Simulation summary

Task: estimate the result of a mean-field microkinetic model on r²SCAN+rVV10//rev-vdW-DF2 (worse than guessing on published processes) for thermal atomic layer deposition of iridium on the Ir(211) surface from Ir(EtCp)(chd) followed by O3 (doses: 10 Pa for 2 s then 100 Pa for 10 s, with 5 s purges, chd: 1,3-cyclohexadiene) (remark: this model missed its lab check; every site acts as a step edge in the model; the precursor already loosens a ligand as it lands; the model has no sink for the precursor's carbon, so any that stays limits growth; crowding rests on a rough rule; saturation is unsure, as dense layers rebuild the surface; self-limited growth; not yet steady).
Answer: net areal density of Ir atoms added per cycle at 400 °C 0.16 atoms/nm²